HISS+SOC predicts that C4H20B4Cl2N2O6 (P-1) (at 3 GPa) (remark: doubtful) has a hole effective mass m_h* harmonically averaged over directions of 4.281 m_0.
DFT (PBEsol) gives CsCoS2 (R3m) a hole effective mass m_h* harmonically averaged over directions of 1.799 m_0, an arithmetic mean of the Voigt and Reuss shear moduli of 42.07 GPa, a Young's modulus (Voigt–Reuss–Hill average) of 105.8 GPa, a single-crystal elastic constant C11 of 145.4 GPa and a single-crystal elastic constant C12 of 49.91 GPa.
DFT (PBEsol) gives orthorhombic Ga2SeTe2 (Imm2) (uniaxial ε_[100] = +2.25%, ε_⊥ = 0) (remark: doubtful) a hole effective mass m_h* harmonically averaged over directions of 0.291 m_0.
DFT (PBEsol) predicts that cubic YGaO3 (Pm-3m) has a hole effective mass m_h* harmonically averaged over directions of 0.794 m_0, an arithmetic mean of the Voigt and Reuss shear moduli of 107.5 GPa, a Young's modulus (Voigt–Reuss–Hill average) of 273.6 GPa, a single-crystal elastic constant C11 of 362.3 GPa and a single-crystal elastic constant C12 of 120.0 GPa.
optB86b-vdW predicts that triclinic C16Cl8N2 (P-1) has a hole effective mass m_h* harmonically averaged over directions of 5.352 m_0.
rVV10 gives triclinic C22H24S2 (P-1) (remark: doubtful) a hole effective mass m_h* harmonically averaged over directions of 3.130 m_0.
rMS-RPBEl predicts that tetragonal Tl2TaSCl5 (I4mm) has a hole effective mass m_h* harmonically averaged over directions of 1.788 m_0.
PBEsol+SOC predicts that cubic CsKReBr6 (F-43m) (remark: not the ground state) has a hole effective mass m_h* harmonically averaged over directions of 2.728 m_0, a largest on-site spin moment of 2.162 μ_B and a largest single-atom μ_orb (magnitude) of 0.022 μ_B.
rVV10 gives triclinic C4H4N2O3 (P-1) (at 1.5 GPa) (remark: doubtful) a hole effective mass m_h* harmonically averaged over directions of 3.284 m_0.
r2SCAN meta-GGA gives NaAgCrO4 (I-4) (remark: doubtful) a hole effective mass m_h* harmonically averaged over directions of 7.409 m_0.
SCAN predicts that Ba2ZrPbO6 (P4/mmm) (remark: doubtful) has a hole effective mass m_h* harmonically averaged over directions of 0.595 m_0.
r2SCAN+D3(BJ) gives cubic silicon tetrachloride (I-43m) a hole effective mass m_h* harmonically averaged over directions of 2.210 m_0.
r2SCAN+rVV10 predicts that Sn2TiSSe5 (P3m1) has a hole effective mass m_h* harmonically averaged over directions of 0.929 m_0, an arithmetic mean of the Voigt and Reuss shear moduli of 20.96 GPa, a Young's modulus (Voigt–Reuss–Hill average) of 52.26 GPa, a single-crystal elastic constant C11 of 120.5 GPa and a single-crystal elastic constant C12 of 30.76 GPa.
SG4 gives orthorhombic BeCd3Se2Te2 (Pmm2) a hole effective mass m_h* harmonically averaged over directions of 0.179 m_0, an arithmetic mean of the Voigt and Reuss shear moduli of 17.11 GPa, a Young's modulus (Voigt–Reuss–Hill average) of 46.11 GPa, a median optical transition energy E_med of 4.524 eV and an isotropic Poisson ratio (VRH) of 0.348.
SG4 gives orthorhombic KBa2BiO5 (Immm) (remark: doubtful) a hole effective mass m_h* harmonically averaged over directions of 1.808 m_0.
TASK predicts that tetragonal BeCd4Se5 (I-4) has a hole effective mass m_h* harmonically averaged over directions of 0.365 m_0.